compound	symmetry	case	method	remark	result
TaMo2Si6	C2/m	(100) facet, 11.8 Å thick film	DFT-PBEsol	-	density of states N(E) averaged over approximately EF ± 0.2 eV 0.348 states/eV per atom
La2Pt3PdSn2	P3m1	-	AM05	-	density of states N(E) averaged over approximately EF ± 0.2 eV 0.569 states/eV per atom
NbV4Mn5	P4/mmm	-	r2SCAN+rVV10	-	density of states N(E) averaged over approximately EF ± 0.2 eV 0.292 states/eV per atom
Sc3Ta2NbC6	-	film with its surfaces parallel to the (010) planes, ~14 Å slab cut parallel to the {11-20} planes of the hexagonal parent structure	DFT-PBEsol	-	density of states N(E) averaged over approximately EF ± 0.2 eV 0.248 states/eV per atom
Nb4AlC2As	P-6m2	(11-20) facet, 4.8 Å thick film	DFT-PBEsol	-	density of states N(E) averaged over approximately EF ± 0.2 eV 0.661 states/eV per atom
Cu2HfP2	P-3m1	(10-11) facet, 8.6 Å thick film	vdW-DF2	-	density of states N(E) averaged over approximately EF ± 0.2 eV 0.433 states/eV per atom
YCuP	P-6m2	(11-20) facet, 11.7 Å thick film	HISS	doubtful	density of states N(E) averaged over approximately EF ± 0.2 eV 0.452 states/eV per atom
Ta2Nb5	R-3m	-	DFT-r2SCAN	-	density of states N(E) averaged over approximately EF ± 0.2 eV 1.354 states/eV per atom
Zr6IrCu5	Cmmm	(010) facet, 13.6 Å thick film	DFT-HSE06	-	density of states N(E) averaged over approximately EF ± 0.2 eV 0.716 states/eV per atom
Ti2TaCo3	P4/mmm	-	DFT-PBEsol	-	density of states N(E) averaged over approximately EF ± 0.2 eV 0.942 states/eV per atom; G_VRH 63.52 GPa; Young's modulus (Voigt–Reuss–Hill average) 173.5 GPa; elastic constant C11 281.5 GPa; elastic constant C12 198.6 GPa; elastic constant C13 162.5 GPa
Co2PtAl3	-	film with its surfaces parallel to the (110) planes, roughly 8 angstroms thick, using the ordered phase's crystallographic axes, outermost aluminum atoms replaced by ruthenium	HISS	-	density of states N(E) averaged over approximately EF ± 0.2 eV 0.250 states/eV per atom; spin polarisation of the electronic states near the Fermi level 37.95 %; maximum spin magnetic moment on a single atom 2.117 μB
Rh2NiIn3	P-3m1	(10-10) surface, 11.6 Å film	DFT-PBEsol	-	density of states N(E) averaged over approximately EF ± 0.2 eV 0.556 states/eV per atom